Calculated properties

LAK with a full core hole on r2SCAN geometries run on a-InGaZnO (In:Ga:Zn = 1:4:1), O atom (neighbours Ga at 1.81 Å (which has 4 O), Zn at 1.94 Å (4 O), In at 2.01 Å (5 O)), defect-free, quenched sample 3, 1 eV broadening, energy scale calibrated to ZnO's measured peak (remark: such values missed their lab check; a learned potential made the glass) finished: photon energy at which the O K-edge absorption cross section first reaches 0.25 Mb = 531.92 eV, spectral centroid E_c of the oxygen K-edge absorption in the range 528 to 548 eV = 538.72 eV, photon energy of the 1st of 2 absorption maxima at the oxygen K edge = 535.8 eV, hν at the 2nd of 2 O K-edge absorption maxima = 538.2 eV
r2SCAN+rVV10 run on bare monoclinic ZrO2(-111), ligand transfer O* + TiF4 → O-TiF3* + F*, which hands F to a top Zr atom (originally bonded to 6 O), 1.33 nm² cell (remark: not checked against measurements) finished: adsorption energy before reaction (negative if bound) = -2.97 eV, reaction energy from the separated reactants to the product = -2.78 eV
r2SCAN run on m-hafnia, pair made of Y substituting for Hf and H at an interstitial site (Y_Hf–Hᵢ), net spin 0 μB at charge 0 and 1 μB at charge -1 (remark: one charge is never the lowest (negative U); one charge would lose its carrier to a band; from an extrapolated curve; such values missed their lab check) finished: lattice relaxation energy in charge state -1, starting from the relaxed structure of charge state 0 = 0.66 eV, Huang–Rhys factor S for relaxation in charge state -1 from the geometry of charge state 0 = 20
r2SCAN+rVV10 run on vitreous GeO₂, reaction Ge-O + HCl → Ge-Cl + H-O of one molecule with one Ge-O bond, at one 1.74 Å bond picked for a low product, with the attacked Ge bonded to 4 O, and the leaving O to 2 Ge at an angle of 136° to the bond (remark: this method missed its lab check on reaction energies; a learned potential made the glass; the attacked bond doesn't fully break) finished: ΔE_rxn (vs. free molecule + empty glass, negative = favourable) = -1.00 eV
ωB97M-V/C-PCM//B3LYP-D4 run on HF₂⁻ attack, with NH₄⁺, on the Si-Si bond of Si(OH)F-Si in water, at an edge site of a ten-atom Si cluster capped with H that models a Si(100) surface, 3 further explicit waters, etchant at 1 mol/L, its parts already together, associative path (remark: this method missed its lab check; in ωB97M-V/SMD it lies below a neighboring minimum, so is no barrier from that side) finished: TS3 Gibbs energy vs. free reactants (2 H transfers, 25 °C) = 34.9 kJ/mol
r2SCAN ΔSCF run on low-density amorphous structure of InGaZnO₄ at 5.24 grams per cubic centimetre, metal with a share of the trapped electrons at interstitial H (charge -1; with two electrons trapped on metals) (remark: not checked against measurements; a learned potential made the glass; without the cell's charged background, about 0.2 eV higher per unit of positive charge; most sites include a lasting rearrangement of the glass; most sites are probably less stable than at charge +1) finished: Ga 2p ⟨ΔE_b⟩ over 11 Ga sites (zero at the mean Ga binding energy of the film without defects) = -0.36 eV, Ga 2p BE shift vs. the defect-free film's Ga mean (lowest of 11 Ga sites) = -0.73 eV, highest gallium 2p binding-energy shift among the 11 sites occupied by gallium, with that element's mean in the defect-free film taken as zero = -0.13 eV
ωB97M-V/SMD//B3LYP-D4 run on reaction of HF and H₃O⁺ in water with Si(SiH₃)(OH)₂-H that breaks its Si-H bond (a cluster representing silicon), 3 further explicit waters, etchant at 1 mol/L, its parts already together, an alternative to the lowest path found, associative path (remark: this method missed its lab check) finished: ΔG‡(25 °C, largest rise from reactants or any earlier minimum) = 68.3 kJ/mol
r2SCAN+rVV10//rev-vdW-DF2 run on reaction Ni(iPr-dad)2* → Ni(CH3CH(CH3)NCHCHNC(CH3)CH3)(iPr-dad)* + H* on Al/Ni-terminated NiAl(110) precovered with 21.9 Ni per nm², 1.64 nm² cell, iPr-dad: 1,4-diisopropyl-1,4-diazabutadiene (remark: the same calculation in rev-vdW-DF2 missed its lab check on clean surfaces' barriers; may include the slab's own magnetism) finished: E_a from the adsorbed reactant = 0.69 eV, transition-state energy relative to the gas-phase reactant = -2.50 eV
RPBE//rev-vdW-DF2 run on reaction HfHCpCl* → HfHCl* + (Cp)* on Hf/N-terminated HfN(100) (remark: close to its periodic image, so may depend on the cell's size; a much lower path may exist; DFT didn't follow the whole path) finished: E_a from the adsorbed reactant = 1.69 eV
r2SCAN+rVV10 run on Si₀.₅Ge₀.₅(100)(2×1) with one F per dimer atom, etch step (*Ge)(*Si)(*SiF)GeF + F(g) → (*Si)(*SiF)GeF2 + *Ge• (F• breaking the Ge-Ge back bond), at a site where one Ge atom starts bonded to F at 1.74, Si at 2.40, Si at 2.47, Ge at 2.44 Å, 1.22 nm² cell (remark: not checked against measurements; its electronic state is in doubt; one random arrangement of the alloy) finished: reaction energy from the separated reactants to the product = -3.05 eV
transition-state theory on r2SCAN+rVV10 run on amorphous MgAl2O4, one He atom, at one cell's bottleneck, in a ring of 3 Al, 1 Mg and 4 O atoms, centred 1.67 Å from the nearest atom of the undisturbed glass, closest contact He to Al 2.06 Å (remark: not checked against measurements; a learned potential made the glass; uncertain by an order of magnitude or more; a real film may be far more permeable) finished: log₁₀ gas permeability in mol·m/(m²·s·Pa), that cell, dilute limit, 25 °C = -37.8, log₁₀ gas permeability in mol·m/(m²·s·Pa), that cell, dilute limit, 200 °C = -28.7, log₁₀ gas permeability in mol·m/(m²·s·Pa), that cell, dilute limit, 400 °C = -24.0
HSE06 run on 3C-silicon carbide (space group F4̄3m, No. 216), pair made of Al substituting for Si and Al substituting for Si (Al_Si–Al_Si), 3C polytype, charge -1, spin 1/2, about C2v symmetry, nucleus: Si with 4 C at 1.83 to 1.89 Å, 1.83 Å from the atom with the most spin, mean of 2 alike (remark: the isotropic part lacks core polarization) finished: ²⁹Si A-tensor principal component of least magnitude = 22.2 MHz, median-magnitude eigenvalue of A(²⁹Si) = 22.9 MHz, ²⁹Si HF tensor principal value A_ii (largest in magnitude) = 23.0 MHz
HSE06 run on α-Al2O3 (space group R-3c), interstitial W, net spin 0 μB at charge +6 and 1 μB at charge +5, in a metastable form at charge +5 (remark: the same atoms are lower as another defect; one charge is never the lowest (negative U); an unsure charge correction; such barriers missed their lab check, and real ones can be far lower) finished: height of the crossing point above the initial-state minimum in the configuration coordinate diagram, hole capture at q = +5 = 0.19 eV, E_b (Marcus), hole capture, q = +5 = 0.19 eV
PBEsol ΔSCF on r2SCAN+rVV10 geometries run on amorphous Si₂N₂O surface bearing 1.7 NH₂, 3.4 OH and 3.4 NH nm⁻², C atom (bonded to 3 H and Ga; one of 3 alike) of intact adsorbed GaMe3, coverage 0.85 per nm² (remark: not checked against measurements; one small patch, and a learned potential made the glass; the surface is metastable, as it has a lower form) finished: C 1s XPS chemical shift vs. gas-phase Ga(CH3)3 (C bonded to 3 H and Ga) = -1.43 eV
ωB97X-D3(BJ) run on transition state of the gas-phase protolysis Ni(CH2CHCH2)Cp + CH3CH2OH → Ni(CH3CH2O)Cp + CH3CHCH2, triplet path finished: r_H–C (forming bond) = 1.42 Å, Mayer bond order of the forming H-C bond = 0.52
DD-RSH-CAM run on ordered In₀.₁₂₅Al₀.₈₇₅N (space group Cm, No. 8), Pt substituting for In (Pt_In), an ordered alloy finished: shortest Pt–N bond length, q = -3 = 2.06 Å, off-center displacement of Pt (charge state -3) = 0.60 Å
r2SCAN ΔSCF on r2SCAN+rVV10 geometries run on Si₃N₄(0001) (β phase, OH: 6.0 nm⁻², NH: 6.0 nm⁻²), N atom (in C11H24HfN3; bonded to 2 C and Hf; N-C 1.45 Å, N-Hf 2.12 Å) of reacted HfCp(NMe2)3 (turned into C11H24HfN3 (with H from the slab, on O)), coverage 0.67 per nm² (remark: its lab check passed, but had no case like this; the surface is metastable, as it has a lower form; other products may be lower) finished: E_B(N 1s) (adsorbate-free surface E_vac = 0, calibrated to one experimental line) = 402.50 eV, binding energy offset of the nitrogen 1s photoemission peak from the substrate's own peak = -0.33 eV, N 1s XPS shift due to initial-state effects, measured from the substrate's own peak = -0.70 eV, N 1s XPS shift due to final-state effects, measured from the substrate's own peak = 0.37 eV
HSE06 on r2SCAN geometries run on amorphous-phase Ga₂O₃, O atom (bonded to 3 Ga; 2.98 Å from the defect) at interstitial H (charge -1; as a hydroxyl; nearest metals Ga at 2.5 Å, Ga at 2.5 Å, Ga at 2.7 Å, Ga at 3.2 Å and Ga at 3.2 Å) (remark: such values missed their lab check; a learned potential made the glass; metals trap two of the electrons) finished: ¹⁷O C_Q = 5.58 MHz
PBEsol ΔSCF on r2SCAN+rVV10 geometries run on α-cristobalite SiO₂(101) surface with 4.9 single silanol groups per nm², Si atom (in C6H18Cl2GeSbSi2; bonded to 3 C and Sb; one of 2 alike) of the adsorbed product of the step O-GeCl3* + Sb(SiMe3)3 → O-GeCl2(Sb(SiMe3)2)* + SiMe3Cl (earlier: GeCl4 binds at O-H and loses Cl as HCl), coverage 0.61 per nm² (remark: its lab check passed, but had no case like this; the product may have lower forms; less sure, as electrons probably drifted into a level that the hole pulls down) finished: E_B(Si 2p3/2) (adsorbate-free surface E_vac = 0, calibrated to one experimental line) = 105.72 eV, binding energy offset of the silicon 2p3/2 photoemission peak from the substrate's own peak = -2.68 eV
r2SCAN+rVV10 run on rocksalt lead selenide (space group Fm3̄m, No. 225), Ta at an interstitial site (Taᵢ) finished: shortest Ta–Se bond length, q = +5 = 2.44 Å, shortest Ta–Se bond length, q = +4 = 2.46 Å
r2SCAN run on Ga7AlAs8 (space group F-43m), interstitial Zn, an ordered alloy (remark: the spin is unsure; a lower state may be missing) finished: number of singly occupied orbitals in the +2 charge state = 0.0, number of singly occupied orbitals in the +1 charge state = 1, number of singly occupied orbitals in the 0 charge state = 0.0, m_loc(Zn), q = +1, PAW-sphere projection = 0.22 μB
r2SCAN run on GaP (gallium phosphide), pair made of Cd substituting for Ga and O substituting for P (Cd_Ga–O_P), charge 0 finished: Ga Bader charge averaged over 3 atoms located 2.7 Å from the center of the defect = 0.98 e, P Bader charge averaged over 3 atoms located 3.2 Å from the center of the defect = -0.80 e, P Bader charge averaged over 5 atoms located 3.9 Å from the center of the defect = -0.80 e, Ga Bader charge averaged over 2 atoms located 4.1 Å from the center of the defect = 0.80 e, P Bader charge averaged over 3 atoms located 4.6 Å from the center of the defect = -0.80 e
r2SCAN+rVV10 run on Y adatom on Ru(101̄0) (remark: this method missed its lab check on barriers; the slab's magnetism may be an artefact) finished: surface migration energy by the hopping mechanism, easiest direction = 0.074 eV
r2SCAN with HSE06 band edges run on cubic lanthana (space group Ia3̄, No. 206), Ta at an interstitial site (Taᵢ) (remark: a lower state may be missing; spin-orbit coupling matters here, and is left out; less sure for a partly filled d or f shell; r2SCAN misplaces the host's 4f levels; a charge may not be stable; the host's gap may be too narrow) finished: charge-state transition level (−/0) referenced to the VBM = 4.38 eV, charge-state transition level (−/0) under the CBM = 0.55 eV
r2SCAN run on amorphous InZnO_x (In/Zn = 5/1), O atom (bonded to 4 In; 2.45 Å from the defect) at an O vacancy (charge +2; the missing O was bonded to 3 In and 1 Zn; nearest metals Zn at 2.1 Å, In at 2.4 Å, In at 2.5 Å, In at 2.6 Å and In at 3.1 Å) (remark: such values missed their lab check; a learned potential made the glass) finished: ¹⁷O C_Q = -0.92 MHz, EFG asymmetry parameter η = 0.21
rev-vdW-DF2 run on adsorbed CH₃F on Si/Ti-terminated Ti₅Si₃(0001) (remark: this method missed its lab check; the program warned about an electronic state) finished: adsorption energy E_ads (negative = bound) = -0.58 eV, formation energy E_f with respect to gaseous CH₄, HF and H₂ = 0.53 eV
r2SCAN run on a-InGaZnO (In:Ga:Zn = 10:1:1), O atom (bonded to 3 In and 1 Ga; 2.41 Å from the defect) at an O vacancy holding one H (charge +1; as H on metal; the missing O was bonded to 2 In and 1 Ga; nearest metals In at 1.8 Å, In at 2.2 Å, Ga at 2.8 Å, In at 3.2 Å and In at 3.6 Å) (remark: not checked against measurements; a learned potential made the glass; without the cell's charged background, about 0.2 eV higher per unit of positive charge; with the core hole its sign may differ) finished: initial-state contribution to the O 1s binding energy shift from the average over O atoms in the defect-free film = 0.59 eV, initial-state oxygen 1s core-electron binding energy minus that of the same atom without the defect = 0.31 eV
LDA on rescaled PBEsol geometries run on Co (cobalt) (space group P6₃/mmc, No. 194), [1̄21̄0] step (for a miscut toward (0001)) on the (101̄1) surface, unreconstructed, terrace ending in a close pair of planes, one layer high, from the vicinal (30-34) surface with terraces 14.5 Å wide, second lowest-energy edge termination in PBEsol, whose least coordinated atom is Co with 7 neighbours (remark: the same calculation in r2SCAN+rVV10 missed its lab check; depends on the convention for the terraces' area, here their perpendicular projection) finished: E_step per period along the step = 312 meV, ledge energy per unit length = 128.5 meV/Å
PBE0-D3(BJ)//ωB97X-D3(BJ) run on gaseous Ni(OH)(hfac), name: (hexafluoroacetylacetonato)(hydroxo)nickel (remark: the singlet is spin-contaminated, so the true gap is probably about twice this) finished: relative electronic energy of the singlet (triplet = 0) = 0.40 eV
LAK on r2SCAN geometries run on amorphous InGaO_x (In/Ga = 2/1), In atom (bonded to 6 O at 2.09 to 2.52 Å), defect-free, quenched sample 3 (remark: such values missed their lab check, which had only other elements; a learned potential made the glass) finished: ¹¹⁵In quadrupole coupling C_Q (eQV_zz/h) = 332 MHz
HSE06 run on Zn2SnO4 (space group P4122), As on O's site, on the 8d site with 3 Zn + 1 Sn neighbours at a mean 2.04 Å (remark: a charge may not be stable; the host's gap may be too narrow; not checked against measurements) finished: charge-state transition level (2+/3+) referenced to the VBM = 2.00 eV, charge-state transition level (2+/3+) under the CBM = 1.31 eV, charge-state transition level (+/2+) referenced to the VBM = 2.02 eV, charge-state transition level (+/2+) under the CBM = 1.29 eV
TASK run on O_i point defect near the interface of a-Al₂O₃ on a-SiO₂, 0.1 Å into the amorphous SiO2 from interface 2, bonded to 1 Al + 1 O at charge +1, bonded to 3 Al at charge -2 (remark: one site in one model; the same calculation in HSE06 missed its lab check) finished: (0/-2) charge transition level above the VBM of amorphous Al₂O₃ = 0.52 eV